At the rev-vdW-DF2 level, CHCCC on the Al-terminated (110) surface of Al3Ta (remark: this method missed its lab check) shows a ΔEf [CH4(g)/H2(g) reference] of 6.71 eV.
According to rev-vdW-DF2, CHNH2 adsorbed on Mo(110) (remark: this method missed its lab check) has a ΔE_form with CH4, NH3 and H2 gases as the energy reference of 0.26 eV.